{"formula": "a 3-atom Ta cluster on bare RuO2(110)", "case": "lowest form found, including any reaction with the surface", "xc": "DFT (PBEsol)", "remark": "the same calculation in r2SCAN+rVV10 missed its lab check; an atom lies within the surface; it reacts with the surface, and a lower structure may well be missing; the slab's magnetism may be an artefact", "E_b = [n E_adatom/slab − E_cluster/slab − (n − 1) E_slab]/n [eV]": -0.16}
{"formula": "a 5-atom Zn cluster on Ag(111)", "case": "lowest form found, unreacted with the surface", "xc": "r2SCAN+rVV10", "remark": "this method missed its lab check", "E_b = [n E_adatom/slab − E_cluster/slab − (n − 1) E_slab]/n [eV]": 0.27, "E_detach (one atom to an isolated adatom) [eV]": 0.52, "E_f/atom, referenced to the bulk metal [eV]": 0.34, "per-atom atomisation energy of the adsorbed cluster into gas-phase atoms, leaving the clean slab [eV]": 1.35, "binding energy relative to separate adsorbed clusters of 3 and 2 atoms (positive if bound) [eV]": 0.61}
{"formula": "Zn_4 cluster on the clean GaAs(110) surface", "case": "putative global minimum, unreacted with the surface", "xc": "DFT (PBEsol)", "remark": "the same calculation in r2SCAN+rVV10 missed its lab check; the flat form isn't level", "E_b = [n E_adatom/slab − E_cluster/slab − (n − 1) E_slab]/n [eV]": 0.01, "E_f/atom, referenced to the bulk metal [eV]": 0.60, "per-atom atomisation energy of the adsorbed cluster into gas-phase atoms, leaving the clean slab [eV]": 0.98, "binding energy relative to separate adsorbed clusters of 2 and 2 atoms (positive if bound) [eV]": 0.22}
{"formula": "Bi_4 on unpassivated Si(100) p(2×2) (buckled-dimer reconstruction)", "case": "putative global minimum, unreacted with the surface", "xc": "r2SCAN+rVV10", "remark": "this method missed its lab check", "E_b = [n E_adatom/slab − E_cluster/slab − (n − 1) E_slab]/n [eV]": 0.52, "E_detach (one atom to an isolated adatom) [eV]": 0.52, "per-atom atomisation energy of the adsorbed cluster into gas-phase atoms, leaving the clean slab [eV]": 3.25, "binding energy relative to separate adsorbed clusters of 2 and 2 atoms (positive if bound) [eV]": -0.75}
{"formula": "a 6-atom Nb cluster on bare ZrN(100)", "case": "lowest form found, unreacted with the surface", "xc": "RPBE", "remark": "the same calculation in r2SCAN+rVV10 missed its lab check", "E_b = [n E_adatom/slab − E_cluster/slab − (n − 1) E_slab]/n [eV]": 1.66, "E_detach (one atom to an isolated adatom) [eV]": 2.42, "E_f/atom, referenced to the bulk metal [eV]": 1.31, "per-atom atomisation energy of the adsorbed cluster into gas-phase atoms, leaving the clean slab [eV]": 5.08, "binding energy relative to separate adsorbed clusters of 4 and 2 atoms (positive if bound) [eV]": 1.57, "binding energy relative to separate adsorbed clusters of 3 and 3 atoms (positive if bound) [eV]": 3.31}
{"formula": "a 6-atom Al cluster on bare InP(110)", "case": "lowest form found, unreacted with the surface", "xc": "rev-vdW-DF2", "remark": "the same calculation in r2SCAN+rVV10 missed its lab check; may include a change of the surface itself; the intact adatom is only metastable; rests on an intact structure that is metastable against reacting with the surface; the flat form isn't level", "E_b = [n E_adatom/slab − E_cluster/slab − (n − 1) E_slab]/n [eV]": 0.44, "E_detach (one atom to an isolated adatom) [eV]": 0.57}
{"formula": "Ta(110)-supported Re4 cluster", "case": "putative global minimum, unreacted with the surface", "xc": "RPBE", "remark": "the same calculation in r2SCAN+rVV10 missed its lab check", "E_b = [n E_adatom/slab − E_cluster/slab − (n − 1) E_slab]/n [eV]": 0.07, "E_detach (one atom to an isolated adatom) [eV]": 0.20, "E_f/atom, referenced to the bulk metal [eV]": 0.67, "per-atom atomisation energy of the adsorbed cluster into gas-phase atoms, leaving the clean slab [eV]": 6.38, "binding energy relative to separate adsorbed clusters of 2 and 2 atoms (positive if bound) [eV]": 0.62}
{"formula": "adsorbed Zn5 cluster on the basal plane of monolayer 1T-PtSe2", "case": "putative global minimum, unreacted with the surface", "xc": "rev-vdW-DF2", "remark": "the same calculation in r2SCAN+rVV10 missed its lab check; the flat form isn't level", "E_b = [n E_adatom/slab − E_cluster/slab − (n − 1) E_slab]/n [eV]": 0.23, "E_detach (one atom to an isolated adatom) [eV]": 0.44, "E_f/atom, referenced to the bulk metal [eV]": 0.69, "per-atom atomisation energy of the adsorbed cluster into gas-phase atoms, leaving the clean slab [eV]": 0.42, "binding energy relative to separate adsorbed clusters of 3 and 2 atoms (positive if bound) [eV]": 0.62}
{"formula": "a 3-atom In cluster on 4H-SiC(0001), with one H on each top Si atom", "case": "lowest form found, unreacted with the surface", "xc": "DFT (PBEsol)", "remark": "the same calculation in r2SCAN+rVV10 missed its lab check", "E_b = [n E_adatom/slab − E_cluster/slab − (n − 1) E_slab]/n [eV]": 0.70, "E_detach (one atom to an isolated adatom) [eV]": 1.13, "per-atom atomisation energy of the adsorbed cluster into gas-phase atoms, leaving the clean slab [eV]": 1.19}
{"formula": "Ti_4 cluster on the clean AlN(10-10) surface", "case": "putative global minimum, unreacted with the surface", "xc": "rev-vdW-DF2", "remark": "the same calculation in r2SCAN+rVV10 missed its lab check; the intact adatom is only metastable; the flat form isn't level", "E_b = [n E_adatom/slab − E_cluster/slab − (n − 1) E_slab]/n [eV]": 0.51, "E_detach (one atom to an isolated adatom) [eV]": 0.74}
{"formula": "a 6-atom Sn cluster on bare Ge(100), with buckled dimers (p(2×2))", "case": "lowest form found, unreacted with the surface", "xc": "DFT (PBEsol)", "remark": "the same calculation in r2SCAN+rVV10 missed its lab check; a larger cell may hold a lower, longer shape; rests on an intact structure that is metastable against reacting with the surface; the flat form isn't level", "E_b = [n E_adatom/slab − E_cluster/slab − (n − 1) E_slab]/n [eV]": 0.37, "E_detach (one atom to an isolated adatom) [eV]": 0.41, "binding energy relative to separate adsorbed clusters of 4 and 2 atoms (positive if bound) [eV]": -0.09, "binding energy relative to separate adsorbed clusters of 3 and 3 atoms (positive if bound) [eV]": -0.09}
{"formula": "Ta_4 on single-layer WS2", "case": "putative global minimum, unreacted with the surface", "xc": "rev-vdW-DF2", "remark": "the same calculation in r2SCAN+rVV10 missed its lab check; the intact adatom is only metastable; rests on an intact structure that is metastable against reacting with the surface", "E_b = [n E_adatom/slab − E_cluster/slab − (n − 1) E_slab]/n [eV]": 2.97, "E_detach (one atom to an isolated adatom) [eV]": 4.26}